| Crystal | Space group | Functional | Remark | Bulk over shear modulus | Longitudinal sound speed [km/s] | Transverse sound speed [km/s] | Mean sound speed [km/s] | Debye temperature [K] | Minimum lattice thermal conductivity [W/(m K)] |
|---|---|---|---|---|---|---|---|---|---|
| MnRh2O6 | P42/mnm, no. 136 | r2SCAN+U | metallic, and in good metals electrons carry most of the heat | 2.63 | 7.55 | 3.79 | 4.25 | 587 | 1.8 |
| monoclinic SiP2O7 | - | r²SCAN | - | 0.88 | 7.47 | 5.02 | 5.48 | 736 | 2.0 |